According to LAK on r2SCAN geometries, an O atom (bonded to 4 In; 3.11 Å from the defect) at interstitial H (charge -1; as H on metal; nearest metals In at 1.8 Å, In at 2.6 Å, In at 2.9 Å, In at 3.0 Å and In at 3.1 Å) in amorphous In-Ga-Zn oxide (In:Ga:Zn = 10:1:1) (remark: such values missed their lab check; a learned potential made the glass; the structure isn't a minimum in HSE06; usually not the lowest form at this charge) has a quadrupole coupling C_Q of ¹⁷O of -2.03 MHz.
According to LAK on r2SCAN geometries, an O atom (bonded to 2 Ga and 1 Zn; 2.87 Å from the defect) at an O vacancy with one H 2.5 Å away (charge -1; as H on metal; the missing O was bonded to 2 Ga and 2 Zn; the metals nearest to the vacant site are Zn at 1.6 Å, Ga at 2.1 Å, Ga at 2.2 Å, Zn at 2.4 Å and Ga at 3.6 Å) in amorphous ternary oxide containing gallium and zinc in a mole ratio of 2 to 1 (remark: such values missed their lab check; a learned potential made the glass; metals trap two of the electrons) has a quadrupole coupling C_Q of ¹⁷O of 3.91 MHz.
At the r²SCAN level, an O atom (bonded to 2 In and 1 Zn; 3.32 Å from the defect) at interstitial H (charge +1; as a hydroxyl; nearest metals In at 2.6 Å, In at 2.6 Å, In at 2.9 Å, In at 3.4 Å and In at 3.5 Å) in amorphous In-Zn oxide (In:Zn = 2:1) (remark: such values missed their lab check; a learned potential made the glass) shows a quadrupole coupling C_Q of ¹⁷O of 3.79 MHz and a field-gradient asymmetry η of 0.31.
At the LAK on r2SCAN geometries level, an O atom (bonded to 3 Ga; 3.53 Å from the defect) at interstitial H (charge +1; as a hydroxyl; nearest metals Ga at 2.4 Å, Ga at 2.7 Å, Ga at 3.1 Å, Ga at 3.3 Å and Ga at 3.3 Å) in glassy Ga₂O₃ (remark: such values missed their lab check; a learned potential made the glass) shows a quadrupole coupling C_Q of ¹⁷O of 6.11 MHz.
According to LAK on r2SCAN geometries, an O atom (bonded to 2 In and 1 Ga; 3.58 Å from the defect) at an O vacancy with one H 4.4 Å away (charge +1; as H on metal; the missing O was bonded to 1 In and 2 Ga; the metals nearest to the vacant site are Ga at 2.1 Å, Ga at 2.5 Å, In at 2.7 Å, In at 3.1 Å and Ga at 3.2 Å) in amorphous ternary oxide containing indium and gallium in a mole ratio of 2 to 1 (remark: such values missed their lab check; a learned potential made the glass) has a quadrupole coupling C_Q of ¹⁷O of 3.82 MHz.
At the LAK on r2SCAN geometries level, an O atom (bonded to 2 In and 2 Zn at 1.99 to 2.21 Å) in In-Ga-Zn oxide (amorphous, 2:1:1 metal atomic ratio) (pristine, quenched model 8) (remark: such values missed their lab check; a learned potential made the glass) shows a quadrupole coupling C_Q of ¹⁷O of -2.12 MHz.
At the r²SCAN level, an O atom (neighbours In at 2.09 Å (which has 5 O), In at 2.10 Å (5 O), In at 2.27 Å (6 O), In at 2.34 Å (5 O); 2.43 Å from the defect) at an O vacancy holding one H (charge -1; as H on metal; the missing O was bonded to 4 In; nearest metals In at 2.0 Å, In at 2.2 Å, In at 2.3 Å, In at 2.4 Å and Zn at 3.3 Å) in amorphous ternary oxide containing indium and zinc in a mole ratio of 5 to 1 (remark: such values missed their lab check; a learned potential made the glass; it may ionize in a larger cell; metals trap two of the electrons, and in HSE06 such forms are almost never as stable as charge +1) shows a quadrupole coupling C_Q of ¹⁷O of 2.06 MHz and a field-gradient asymmetry η of 0.03.
At the LAK on r2SCAN geometries level, an O atom (bonded to 2 In, 1 Ga and 1 Zn at 1.90 to 2.33 Å) in In-Ga-Zn oxide (amorphous, 3:1:1 metal atomic ratio) (pristine, quenched model 8) (remark: such values missed their lab check; a learned potential made the glass) shows a quadrupole coupling C_Q of ¹⁷O of 2.77 MHz.
At the HSE06 on r2SCAN geometries level, an O atom (bonded to 4 Zn; 3.26 Å from the defect) at an O vacancy holding one H (charge +1; as H on metal; the missing O was bonded to 2 In and 2 Zn; nearest metals Zn at 1.9 Å, Zn at 2.2 Å, In at 2.4 Å, In at 2.4 Å and Zn at 3.1 Å) in amorphous ternary oxide containing indium and zinc in a mole ratio of 1 to 3 (remark: such values missed their lab check; a learned potential made the glass) shows a quadrupole coupling C_Q of ¹⁷O of -1.61 MHz.
According to HSE06 on r2SCAN geometries, an O atom (bonded to 3 Ga; 2.86 Å from the defect) at an O vacancy holding one H (charge +1; as H on metal; the missing O was bonded to 1 Ga and 3 Zn; nearest metals Ga at 1.9 Å, Zn at 2.1 Å, Zn at 2.7 Å, Ga at 2.8 Å and Zn at 3.1 Å) in amorphous ternary oxide containing gallium and zinc in a mole ratio of 1 to 1 (remark: such values missed their lab check; a learned potential made the glass) has a quadrupole coupling C_Q of ¹⁷O of 6.23 MHz.
At the LAK on r2SCAN geometries level, an O atom (of a hydroxyl; neighbours Ga at 2.09 Å (which has 4 O), In at 2.40 Å (6 O), In at 2.40 Å (6 O); H at 0.973 Å; 0.97 Å from the defect) at interstitial H (charge -1; as a hydroxyl; nearest metals Ga at 2.6 Å, In at 2.6 Å, In at 2.6 Å, Ga at 3.1 Å and In at 3.2 Å) in amorphous ternary oxide containing indium and gallium in a mole ratio of 1 to 1 (remark: such values missed their lab check; a learned potential made the glass; it may ionize in a larger cell; metals trap two of the electrons, and in HSE06 such forms are almost never as stable as charge +1; includes a lasting rearrangement of the glass) shows a quadrupole coupling C_Q of ¹⁷O of -6.51 MHz and a field-gradient asymmetry η of 0.13.
At the r²SCAN level, an O atom (bonded to 1 In and 3 Zn; 3.11 Å from the defect) at interstitial H (charge -1; as a hydroxyl; nearest metals Zn at 2.3 Å, Zn at 2.4 Å, In at 2.8 Å, Zn at 3.0 Å and In at 3.0 Å) in amorphous ternary oxide containing indium and zinc in a mole ratio of 1 to 2 (remark: such values missed their lab check; a learned potential made the glass; it may ionize in a larger cell; metals trap two of the electrons, and in HSE06 such forms are almost never as stable as charge +1) shows a quadrupole coupling C_Q of ¹⁷O of 2.03 MHz and a field-gradient asymmetry η of 0.77.
According to LAK on r2SCAN geometries, an O atom (bonded to 3 In; to 4 In without the defect; 2.37 Å from the defect) (the higher in coupling of 2 such) at interstitial H (charge -1; as a hydroxyl; nearest metals In at 2.4 Å, In at 2.6 Å, In at 2.8 Å, In at 2.8 Å and In at 3.5 Å) in amorphous ternary oxide containing indium and gallium in a mole ratio of 3 to 1 (remark: such values missed their lab check; a learned potential made the glass; it may ionize in a larger cell; metals trap two of the electrons, and in HSE06 such forms are almost never as stable as charge +1; includes a lasting rearrangement of the glass) has a quadrupole coupling C_Q of ¹⁷O of 5.19 MHz.
At the HSE06 on r2SCAN geometries level, an O atom (bonded to 1 In, 1 Ga and 1 Zn; 2.96 Å from the defect) at an O vacancy (charge 0; the missing O was bonded to 2 In, 1 Ga and 1 Zn; nearest metals Ga at 1.5 Å, In at 2.1 Å, In at 2.6 Å, Zn at 2.9 Å and Zn at 3.0 Å) in In-Ga-Zn oxide (amorphous, 3:2:1 metal atomic ratio) (remark: such values missed their lab check; a learned potential made the glass) shows a quadrupole coupling C_Q of ¹⁷O of 4.39 MHz.
According to r²SCAN, an O atom (bonded to 4 Zn; 2.81 Å from the defect) at an O vacancy (charge +2; the missing O was bonded to 2 Ga and 2 Zn; nearest metals Zn at 2.1 Å, Ga at 2.2 Å, Ga at 2.5 Å, Zn at 2.6 Å and Zn at 3.1 Å) in amorphous Ga-Zn oxide (Ga:Zn = 1:2) (remark: such values missed their lab check; a learned potential made the glass; includes a lasting rearrangement of the glass; the sign means little, as η is near 1) has a quadrupole coupling C_Q of ¹⁷O of -0.87 MHz and a field-gradient asymmetry η of 0.99.
At the r²SCAN level, an O atom (bonded to 1 Ga and 2 Zn; 3.10 Å from the defect) at an O vacancy (charge 0; the missing O was bonded to 1 In, 1 Ga and 2 Zn; nearest metals Ga at 1.6 Å, Zn at 1.7 Å, In at 2.1 Å, Zn at 2.6 Å and Ga at 3.3 Å) in In-Ga-Zn oxide (amorphous, 1:1:4 metal atomic ratio) (remark: such values missed their lab check; a learned potential made the glass) shows a quadrupole coupling C_Q of ¹⁷O of 5.36 MHz and a field-gradient asymmetry η of 0.84.
According to LAK on r2SCAN geometries, an O atom (bonded to 3 In and 1 Zn; 2.91 Å from the defect) at an O vacancy holding two H (charge 0; as two H on metals; the missing O was bonded to 1 In and 2 Zn; nearest metals Zn at 1.9 Å, In at 2.1 Å, Zn at 2.1 Å, Zn at 2.8 Å and Zn at 3.0 Å) in amorphous In-Ga-Zn oxide (In:Ga:Zn = 5:1:6) (remark: such values missed their lab check; a learned potential made the glass; includes a lasting rearrangement of the glass) has a quadrupole coupling C_Q of ¹⁷O of 1.30 MHz.
According to r²SCAN, an O atom (bonded to 3 In and 1 Zn; 3.91 Å from the defect) at an O vacancy with one H 3.5 Å away (charge -1; as H on metal; the missing O was bonded to 2 In and 1 Ga; the metals nearest to the vacant site are In at 1.7 Å, In at 1.8 Å, In at 2.1 Å, In at 3.0 Å and In at 3.6 Å) in In-Ga-Zn oxide (amorphous, 4:1:1 metal atomic ratio) (remark: such values missed their lab check; a learned potential made the glass; it may ionize in a larger cell; metals trap two of the electrons, and in HSE06 such forms are almost never as stable as charge +1) has a quadrupole coupling C_Q of ¹⁷O of 2.42 MHz and a field-gradient asymmetry η of 0.85.
According to r2SCAN with semicore states, an O atom (bonded to 1 In, 2 Ga and 1 Zn at 1.86 to 2.23 Å) in amorphous In-Ga-Zn oxide (In:Ga:Zn = 1:2:1) (defect-free, quenched sample 5) (remark: such values missed their lab check; a learned potential made the glass) has a quadrupole coupling C_Q of ¹⁷O of 4.43 MHz.
According to r²SCAN, an O atom (bonded to 2 In and 1 Zn; 2.65 Å from the defect) at an O vacancy with one H 2.2 Å away (charge -1; as H on metal; the missing O was bonded to 1 In, 1 Ga and 2 Zn; the metals nearest to the vacant site are Zn at 1.4 Å, Ga at 1.5 Å, Zn at 2.0 Å, In at 2.4 Å and Zn at 3.4 Å) in In-Ga-Zn oxide (amorphous, 4:2:3 metal atomic ratio) (remark: such values missed their lab check; a learned potential made the glass; it may ionize in a larger cell; metals trap two of the electrons, and in HSE06 such forms are almost never as stable as charge +1) has a quadrupole coupling C_Q of ¹⁷O of 5.98 MHz and a field-gradient asymmetry η of 0.70.
At the HSE06 on r2SCAN geometries level, an O atom (bonded to 1 In, 1 Ga and 1 Zn; to 2 In, 1 Ga and 1 Zn without the defect; 3.47 Å from the defect) at an O vacancy holding two H (charge 0; as two H on metals; the missing O was bonded to 3 In and 1 Ga; nearest metals Ga at 1.9 Å, In at 2.3 Å, In at 2.4 Å, In at 2.8 Å and Zn at 3.3 Å) in underdense amorphous InGaZnO₄ of density 5.53 g/cm³ (remark: such values missed their lab check; a learned potential made the glass; includes a lasting rearrangement of the glass) shows a quadrupole coupling C_Q of ¹⁷O of 3.70 MHz.
According to LAK on r2SCAN geometries, an O atom (bonded to 2 In, 1 Ga and 1 Zn; 2.79 Å from the defect) at an O vacancy holding two H (charge 0; as two H on metals; the missing O was bonded to 2 In and 1 Zn; nearest metals Zn at 2.0 Å, In at 2.1 Å, Zn at 2.9 Å, In at 3.1 Å and Zn at 3.4 Å) in In-Ga-Zn oxide (amorphous, 2:1:2 metal atomic ratio) (remark: such values missed their lab check; a learned potential made the glass; includes a lasting rearrangement of the glass) has a quadrupole coupling C_Q of ¹⁷O of -2.02 MHz.
At the LAK on r2SCAN geometries level, an O atom (bonded to 2 Ga and 1 Zn; 3.76 Å from the defect) at an O vacancy (charge 0; the missing O was bonded to 3 Ga; nearest metals Ga at 1.5 Å, Ga at 1.6 Å, Ga at 2.8 Å, Ga at 3.1 Å and Ga at 3.7 Å) in amorphous ternary oxide containing gallium and zinc in a mole ratio of 5 to 1 (remark: such values missed their lab check; a learned potential made the glass) shows a quadrupole coupling C_Q of ¹⁷O of 4.23 MHz.
According to LAK on r2SCAN geometries, an O atom (bonded to 4 Zn; 3.38 Å from the defect) at an O vacancy holding one H (charge +1; as H on metal; the missing O was bonded to 5 Zn; nearest metals Zn at 2.1 Å, Zn at 2.1 Å, Zn at 2.4 Å, Zn at 2.4 Å and Zn at 2.8 Å) in amorphous ternary oxide containing gallium and zinc in a mole ratio of 1 to 5 (remark: such values missed their lab check; a learned potential made the glass) has a quadrupole coupling C_Q of ¹⁷O of 1.88 MHz.